Computed values

Q: What does r2SCAN give for Ir2TaGa (Fm-3m)?
A: The volume is 15.4 Å³ per atom.